Q: What does PBEsol on HSE06 geometries give for Ru_Al in w-aluminum nitride (charge -2, spin 3/2, about C3v symmetry, nucleus: Al with 4 N at 1.82 to 1.91 Å, 3.27 Å from the atom with the most spin, mean of 3 alike) (remark: the isotropic part lacks core polarization)?
A: The isotropic ²⁷Al hyperfine coupling a is 3.24 MHz and the axial ²⁷Al hyperfine coupling b (A∥ = a + 2b) is 0.41 MHz.